WC gives hexagonal Be$_3$Y$_2$As$_4$ in P$\bar{6}$m2 an elastic constant C44 of 24.30 GPa.

PBE+D3(BJ) gives a two-dimensional crystal of 3R-niobium disulphide in R3m (2 monolayers) a work function of 6.09 eV.